DFT results

| compound | space group | case | method | remark | result |
|---|---|---|---|---|---|
| AlPOTeSe2 | P1 | - | DFT (LDA) | doubtful: it includes the strain energy of another functional's geometry | formation energy referenced to the P1 phases of AlPOSe3 and AlPOTe3 7.199 meV/atom |
| Ra3Sr3S2O4 | P-1 | - | DD-r²SCANH | - | calculated band-gap energy 4.16 eV |
| HgBr3 | C2 | - | DFT-PBEsol | - | calculated band-gap energy 1.83 eV |
| NiPdAg2O4 | P2/m | - | PBE0 | - | calculated Eg^dir 2.712 eV |
| Al5Ge3 | P1 | at the lattice parameters of Si5Ge3 | HISS+SOC | - | N(E) within ~0.2 eV of EF 0.370 states/eV per atom |
| YSc2InN | P4/mmm | - | HSE12 | - | lowest optical-branch frequency at the BZ center (negative for an imaginary mode) 115.0 cm^-1 |
| AuBiO2 | C2/m | - | DFT-PBEsol | - | ⟨ε∞⟩ 7.214; n_avg (long-wavelength limit, mean over directions) 2.686 |
| Be5Pt | F-43m | - | DFT (LDA) | doubtful: the gap is so narrow that the bands may be crossed or inverted | calculated band-gap energy 0.14 eV |